crystal, space group, case, method, remark, result
Si4C3Ge, Pmm2, -, rev-vdW-DF2, -, calculated energy band gap 0.00 eV
Al3BP3As, Pmm2, -1% biaxial strain in the (001) plane, GFN1-xTB (tight binding), -, ΔE vs. the undeformed cell 1.424 meV atom⁻¹; average in-plane stress (tensile positive) -1.226 GPa
δ′-dititanium nitride, -, -1% biaxial strain in the (001) plane, GGA-PBEsol, without LO-TO splitting, maximum zone-center phonon frequency (no LO-TO splitting) 666 cm^-1
rock-salt ZrC, Fm-3m, -2% uniaxial strain along [111], HSE, -, frequency of the lowest Γ-point optical mode (negative values denote imaginary frequencies) 395.9 cm^-1
ZnPbHg2SeTe3, Pmm2, on the lattice of ZnCdHg2SeTe3, r²SCAN, -, frequency of the lowest Γ-point optical mode (negative values denote imaginary frequencies) -30.24 cm^-1
In₆SbPTe₄, C2/m, -, WC, -, electronic DOS in a window of about ±0.4 eV centered on the Fermi energy 0.307 states/eV per atom
HgSb₂Se₂Cl₂, C2/m, +2.4% biaxial strain in the (001) plane, PET-OMAD-S+D3(BJ) (machine-learned potential), -, cell volume per atom 25.6 Å3/atom
GaScBa, P4/nmm, -, HISS, -, cell volume per atom 31.1 Å3/atom
Zn₂SrGeSi, Fmm2, -, r2SCAN+SOC, -, cell volume per atom 19.6 Å3/atom
Ga5P4Sb, I-4m2, -, HSE, -, calculated minimum direct energy gap 1.473 eV
Al₅Cu, C2/m, -, GGA-PBEsol, -, transverse sound velocity v_t of the polycrystalline aggregate 3.126 km s⁻¹; elastic Debye temperature θ_D 421.4 K
Zn₃Be₂S₃Te₂, R3m, -, r²SCAN, -, density ρ 4.505 g/cm3; mean nearest-neighbor separation 2.295 Å; a 3.886 Å; unit-cell edge length c 47.83 Å; ⟨d⟩ from the Be site to its 4 NNs 2.339 Å
β′-molybdenum trioxide, P2₁/c, +2.25% shear strain between [010] and [001], r²SCAN, -, d_min(Mo–first shell) 1.720 Å; distance from molybdenum to the furthest atom in its first coordination sphere 2.286 Å
SnAg₂Mg, P4/mmm, -, BEEF-vdW, doubtful, Fermi velocity averaged over the Fermi surface 10.23 10⁵ m/s
Sn3Ge3Se4Te2, Cm, -, GGA-PBEsol, -, bulk elastic modulus 41 GPa
RhInLi₂O₄, P2/m, -, r2SCAN+D3(BJ)-ATM, -, electron band mass 0.98 m₀
AgBSe₂, C2/m, -, HSE, -, cell volume per atom 20.7 Å3/atom
ZrHfBa₂N₄, I4̄, -, GGA-PBEsol, -, ΔE_f -1.39 eV per atom
Hf2ZrRh, P4/mmm, -, vdW-DF3-opt2, -, frequency of the lowest Γ-point optical mode (negative values denote imaginary frequencies) 80.69 cm^-1
AlLiRb₂Cl₆, Fm3̄m, -, GGA-PBEsol, -, Voigt–Reuss–Hill shear modulus 15.18 GPa; VRH-averaged elastic modulus E 38.30 GPa; elastic stiffness constant C11 41.81 GPa; elastic stiffness constant C12 19.21 GPa; elastic stiffness constant C44 18.51 GPa
tungsten diarsenide (WAs₂), P6₄22, -, LDA, without LO-TO splitting, maximum zone-center phonon frequency (no LO-TO splitting) 245 cm^-1
Cr₇Ge, Pm3̄, -, BEEF-vdW, -, cell volume per atom 11.9 Å3/atom
Sn₂Zn₄CdMg₅, I4/mmm, +1.6% biaxial strain in the (001) plane, HSE, -, cell volume per atom 20.4 Å3/atom
InNaSe₂, P3̄m1, -, r²SCAN, -, density ρ 5.080 g/cm3; mean nearest-neighbor separation 2.838 Å; a 3.981 Å; unit-cell edge length c 7.043 Å; ⟨d⟩ from the In site to its 6 NNs 2.777 Å
SnLa₃O, Pm3̄m, -0.8% biaxial strain in the (001) plane, HSE, -, cell volume per atom 25.5 Å3/atom
TiAlSiN, P6₃mc, -, HISS, -, electronic DOS in a window of about ±0.2 eV centered on the Fermi energy 0.428 states/eV per atom
titanium tin carbide (Ti₂SnC), R3m, on the lattice of Ti2GaC, GGA-PBEsol, -, electronic DOS in a window of about ±0.2 eV centered on the Fermi energy 0.401 states/eV per atom; Fermi velocity averaged over the Fermi surface 4.745 10⁵ m/s
HfZr3Zn2In2, I4mm, -, PET-OMAD-S (machine-learned potential), -, transverse sound velocity v_t of the polycrystalline aggregate 2.292 km s⁻¹; elastic Debye temperature θ_D 283.8 K
K₂RbCsCl₄, P2/m, -, WC, -, electron band mass 0.43 m₀
InNiGe, F4̄3m, -, HSE, -, electronic DOS in a window of about ±0.2 eV centered on the Fermi energy 0.287 states/eV per atom; Fermi velocity averaged over the Fermi surface 10.94 10⁵ m/s
Bi₂CaSrBa₂Br₂, R3m, -, rev-vdW-DF2, -, transverse sound velocity v_t of the polycrystalline aggregate 1.535 km s⁻¹; elastic Debye temperature θ_D 147.0 K
Si₄SeS₅O₂, P1, -, GGA-PBEsol, -, static ε_r 7.2